{"compound": "Ru(0001) (clean surface)", "system": "surface Ru atom (bonded to 9 Ru, and to Cl and Si of the adsorbate; level with the adsorbate-free surface's top heavy atom) beside reacted SiHCl3 (split into Cl2Si (on Ru), H (on Ru) and Cl (on Ru)), adsorption density 0.99 nm⁻²", "method": "RPBE ΔSCF on r2SCAN+rVV10 geometries", "remark": "its lab check passed, but had no case like this; other products may be lower", "Ru 3d5/2 binding energy (referenced to the Fermi level, calibrated to one measured line) [eV]": 279.78, "binding energy offset of the ruthenium 3d5/2 photoemission peak from the substrate's own peak [eV]": -0.21}
{"compound": "clean (110) surface of RuAl", "system": "surface Ru atom (bonded to H, 6 Al and 4 Ru, and to S of the adsorbate; 0.2 Å above the adsorbate-free surface's top heavy atom) beside reacted MeSH (split into CH3S (on Ru) and H (on Ru)), adsorption density 1.00 nm⁻²", "method": "PBEsol ΔSCF on r2SCAN+rVV10 geometries", "remark": "its lab check passed, but had no case like this; its calibration, in a metal, may not carry over; other products may be lower", "Ru 3d5/2 binding energy (referenced to the Fermi level, calibrated to one measured line) [eV]": 279.09}